{"compound": "Sn3Se2I2", "space_group": "C2/m", "method": "DFT-r2SCAN", "formation energy [eV per atom]": -0.52}
{"compound": "WPdCo", "space_group": "Cmcm", "method": "RPA@r2SCAN", "formation energy [eV per atom]": 0.02}